DFT results

| Formula | Symmetry | Case | Method | Remark | Result |
|---|---|---|---|---|---|
| Mg-La-Sn compound MgLa<sub>2</sub>Sn<sub>9</sub> | P4/mmm | neutral Mg-on-La antisite defect (Mg<sub>La</sub>), 24-atom host supercell | HSE06 | - | density of states within about 0.4 eV of the Fermi energy 0.409 states/eV per atom |
| tetragonal BeAg2SnSe4 | I-42m, tetragonal | zinc substitutional on beryllium (ZnBe), 1 in every 4 substituted | HSE06 | doubtful: it includes the strain energy of another functional's geometry | substitution energy E<sub>sub</sub> 0.01 eV |
| monoclinic FOSc (010) | - | 10.2 Å slab | LDA | - | ionisation energy 4.11 eV |
| magnesium silver germanide Mg<sub>4</sub>Ag<sub>3</sub>Ge | R-3m | (11-20)-oriented surface, 7.0 Å slab | PBEsol | - | computed band gap E<sub>g</sub> 0.00 eV |
| hcp Ag | P6<sub>3</sub>/mmc | substitutional Hf impurity (Hf<sub>Ag</sub>), 1 in every 36 substituted | HSE06 | doubtful: it includes the strain energy of another functional's geometry | substitution energy E<sub>sub</sub> 0.61 eV |
| cubic Laves phase Ni<sub>2</sub>Sc | - | - | HSE03 | - | density of states within about 0.4 eV of the Fermi energy 0.571 states/eV per atom |
| B<sub>2</sub>PSb (11-20) | R3m | 8.6 Å slab | TM | doubtful: it includes the strain energy of another functional's geometry | γ<sub>surf</sub> 1.21 J m⁻² |
| ordered Ge<sub>0.75</sub>Si<sub>0.25</sub> | R-3 | neutral Ge self-interstitial (Ge<sub>i</sub>), 64-atom host supercell | HSE06 | doubtful: the cell, or its vacuum, may be too small for this result | density of states within about 0.4 eV of the Fermi energy 0.195 states/eV per atom |
| D019 Ti3Sn | P63/mmc | (10-10) surface, 10.1 Å film | PBEsol | - | WF 4.33 eV |
| ordered InAs<sub>0.6</sub>Sb<sub>0.4</sub> (100) | C2/m | 9.3 Å slab | PBEsol | - | density of states within about 0.2 eV of the Fermi energy 0.493 states/eV per atom |
| indium tantalum oxide InTaO<sub>4</sub> | Cmmm | (100)-oriented surface, 16.9 Å slab | r²SCAN+D3(BJ)-ATM | - | CBM depth below vacuum 6.10 eV |
| cobalt aluminum silicide Co<sub>2</sub>AlSi | P2<sub>1</sub> | - | r²SCAN+rVV10 | - | net spin moment 0.26 μ_B/atom |
| AgAu<sub>2</sub>Ca<sub>2</sub>In<sub>3</sub>Y (010) | Amm2 | 20.3 Å slab | MGGAC | - | WF 3.19 eV |
| tungsten rhenium telluride WReTe<sub>4</sub> | P-1 | sheet, 2L | rev-vdW-DF2 | - | density of states within about 0.2 eV of the Fermi energy 0.320 states/eV per atom |
| ordered In<sub>0.5</sub>Ga<sub>0.5</sub>P<sub>0.5</sub>As<sub>0.5</sub> (010) | Pmm2 | 10.2 Å slab | r²SCAN | - | ionisation energy 5.08 eV |
| PtPd14Bi | Amm2 | neutral Pd vacancy (site 5 of 7), 32-atom cell | r²SCAN | - | avg. 1NN radial relaxation around the defect (+ outward, − inward) -0.039 Å; largest displacement of a host atom 0.059 Å |
| zirconium iron silicide Zr<sub>2</sub>FeSi<sub>2</sub> | C2/m | - | SevenNet-0 (machine-learned potential) | without LO-TO splitting | highest-frequency Γ mode without LO–TO splitting 410 cm-1 |
| INpO | P4/nmm | sheet, 1L | LDA+U | - | ionisation energy 4.73 eV |
| YFe4Sn6 | - | (001) film, about 9 Å thick (on the ordered crystal's own axes), with Ge for the outermost Sn | HISS | - | computed band gap E<sub>g</sub> 0.00 eV |
| gold indium antimonide AuIn<sub>4</sub>Sb | R-3m | (11-20)-oriented surface, 6.9 Å slab | PBEsol | - | γ<sub>surf</sub> 0.52 J m⁻² |
| Sc5ZrRu6 | Immm | - | PET-OMAD-S (machine-learned potential) | - | heat of formation -0.55 eV atom⁻¹ |
| HfSnSSe3 | - | sheet | r²SCAN | - | ionisation energy 6.40 eV |
| ordered In<sub>0.8</sub>Ga<sub>0.2</sub>As<sub>0.2</sub>Sb<sub>0.8</sub> | Imm2 | - | r²SCAN | - | V/N 32.5 Å^3/atom |
| molybdenum phosphide Mo<sub>3</sub>P | C2 | substitutional As on the P site (As<sub>P</sub>), 1 in every 8 substituted | r²SCAN | - | density of states within about 0.4 eV of the Fermi energy 0.674 states/eV per atom |